First-principles data

At the r²SCAN+rVV10 level, the etch step (*Ge)2(*GeH)SiF + HF(g) + H2O(g) → (*Ge)2SiF2 + *GeH2 + H2O(g) (HF breaking the Si-Ge dimer bond, with H2O as the proton's relay; Ge in place of three of the site's Si neighbours) on Si(100)-(2×1), with one H on each dimer atom (1.18 nm² cell) shows a zero-point vibrational energy correction to the coadsorption energy of both reactants before reaction of 0.17 eV and a zero-point contribution to the reaction energy with reactants and products both at infinite separation of 0.03 eV.
At the r²SCAN+rVV10 level, the etch step *Hf + *OH + HCl(g) + H2O(g) → *Hf-Cl + H2O(g) + H2O(g) (HCl turning OH into H2O, with H2O as the proton's relay) on hydroxylated monoclinic HfO2(-111), with 2.3 terminal OH and 2.3 bridging OH per nm² (1.31 nm² cell) shows a zero-point vibrational energy correction to the coadsorption energy of both reactants before reaction of 0.15 eV and a zero-point contribution to the reaction energy with reactants and products both at infinite separation of 0.05 eV.
According to r²SCAN+rVV10, the etch step (*O)3SiH + HF(g) + NH3(g) → (*O)3SiF + H2(g) + NH3(g) (HF replacing H, with NH3 as the proton's relay) on α-cristobalite SiO2(101) with 4.9 Si-H per nm² (1.63 nm² surface cell) has an E_coads(with ZPE) − E_coads(without ZPE) for both molecules before reaction of 0.15 eV and a ZPE contribution to the overall reaction energy (reactants and products both separated) of -0.14 eV.
According to r²SCAN+rVV10, the etch step *InF2 + *O + HF(g) + HF(g) → *InF2-F + *O-H + HF(g) (HF splitting its H-F bond over InF2 and O, with a second HF as the proton's relay) on fluorinated (111)-oriented bixbyite In2O3 surface with 3.4 × 10¹⁴ bridging F atoms/cm² (1.78 nm² surface cell) has an E_coads(with ZPE) − E_coads(without ZPE) for both molecules before reaction of 0.15 eV and a ZPE contribution to the overall reaction energy (reactants and products both separated) of 0.11 eV.
According to r²SCAN+rVV10, the etch step (*N)SiF3 + H2O(g) + H2O(g) → *NH + H2O(g) + SiF3(OH)(g) (H2O breaking the last Si-N back bond, with a second H2O as the proton's relay; once the site has reacted with 2 HF; the site also has a dative bond) on β-Si3N4(0001) with a NH2 coverage of 6.0 nm⁻² and a NH coverage of 6.0 nm⁻² (1.50 nm² surface cell) (remark: the reference surface relaxed to a lower form) has a zero-point vibrational energy correction to the coadsorption energy of both reactants before reaction of 0.20 eV.
According to r²SCAN+rVV10, the etch step (*Ge)2(*GeH)Si(OH) + HF(g) + H2O(g) → (*Ge)2(*GeH)SiF + H2O(g) + H2O(g) (HF replacing OH, with H2O as the proton's relay) on (100)-oriented Si0.5Ge0.5 with every surface dimer passivated as Si–OH and Ge–H, on alternate sides of the dimer row (Si site with initial bond lengths Si-O 1.66 Å and Si-Ge 2.39, 2.39, 2.46 Å, breaking the 1.66 Å bond, 1.22 nm² cell) (remark: one random arrangement of the alloy) has an E_coads(with ZPE) − E_coads(without ZPE) for both molecules before reaction of 0.21 eV and a ZPE contribution to the overall reaction energy (reactants and products both separated) of 0.03 eV.
According to r²SCAN+rVV10, the etch step *GaF2 + *N + HF(g) + HF(g) → *GaF2-F + *N-H + HF(g) (HF splitting its H-F bond over GaF2 and N, with a second HF as the proton's relay) on GaN(0001), with three F for every four top Ga atoms (1.05 nm² cell) (remark: the polar slab has an unscreened field) has a zero-point vibrational energy correction to the coadsorption energy of both reactants before reaction of 0.10 eV.